DFT results

| crystal | symmetry | functional | remark | energy of mixing from TaAs2 and TaP2 in the C2/m structure [meV/atom] |
|---|---|---|---|---|
| ordered TaAs1.25P0.75 | No. 1 | LAK | doubtful: it includes the strain energy of another functional's geometry | 16.84 |